Simulation summary

With r2SCAN+rVV10 with HSE06 band edges, we obtain for S(O) in monoclinic WO(P2O7) (space group No. 12) (site 4i at 0.01 0 0.76, in the growth that favours it most) a formation energy ΔEf with the Fermi level at the center of the bandgap of 0.65 eV. Calculations on Si(i) in beta-K2SO4-type barium orthosilicate (in the growth that favours it most) with r2SCAN with HSE06 band edges yield a formation energy ΔEf with the Fermi level at the center of the bandgap of 3.46 eV. Calculations on Cl(O) in α-vanadium(V) oxide (site 4e at 0.25 0.1 0.49, in the growth that favours it most) with r2SCAN+rVV10 with HSE06 band edges (remark: further charges may be stable) yield a formation energy ΔEf with the Fermi level at the center of the bandgap of 0.60 eV. With r2SCAN with HSE06 band edges, we obtain for Nb(Ti) in triclinic Cs3LiTi7O16 (space group No. 1) (site 1a at 0.28 0.4 0.37, in the growth that favours it most) a formation energy ΔEf with the Fermi level at the center of the bandgap of -1.26 eV. Calculations on Cl on O's site in Ba2WO3F4 (space group Cc) (site 4a at 0.06 0.41 0.18, in the growth that favours it most) with r2SCAN with HSE06 band edges yield a formation energy ΔEf with the Fermi level at the center of the bandgap of 0.09 eV. Calculations on V(O) in monoclinic lutetium niobate (space group No. 13) (site 4g at 0.26 0.44 0.98, in the growth that favours it most) with r2SCAN with HSE06 band edges (remark: further charges may be stable) yield a formation energy ΔEf with the Fermi level at the center of the bandgap of -0.78 eV. With r2SCAN with HSE06 band edges, we obtain for Fe on Si's site in BaSi2O5 (space group Pnma) (in the growth that favours it most) (remark: further charges may be stable) a formation energy ΔEf with the Fermi level at the center of the bandgap of 0.73 eV. Calculations on Al on Sn's site in inverse spinel Zn2SnO4 (space group Imma) (in the growth that favours it most) with r2SCAN with HSE06 band edges (remark: further charges may be stable) yield a formation energy ΔEf with the Fermi level at the center of the bandgap of 1.29 eV. Calculations on Al(Hf) in triclinic Y4Hf3O12 (space group No. 2) (site 2i at 0.49 0.99 0.75, in the growth that favours it most) with r2SCAN with HSE06 band edges (remark: further charges may be stable) yield a formation energy ΔEf with the Fermi level at the center of the bandgap of 0.69 eV. With r2SCAN with HSE06 band edges, we obtain for W(Nb) in triclinic Nb2MoO8 (space group No. 1) (site 1a at 0 0 0, in the growth that favours it most) (remark: further charges may be stable) a formation energy ΔEf with the Fermi level at the center of the bandgap of -0.62 eV. Calculations on Al(Sc) in rhombohedral scandium carbodiimide (space group No. 167) (in equilibrium with the phases into which the crystal would decompose) with r2SCAN with HSE06 band edges yield a formation energy ΔEf with the Fermi level at the center of the bandgap of 1.07 eV. Calculations on W(V) in monoclinic strontium metavanadate (space group No. 12) (in the growth that favours it most) with r2SCAN with HSE06 band edges (remark: further charges may be stable; The perfect crystal gains by a distortion that a defect or a carrier set off in another calculation, so it is probably unstable at 0 K, and these numbers are for the undistorted form) yield a formation energy ΔEf with the Fermi level at the center of the bandgap of -0.78 eV.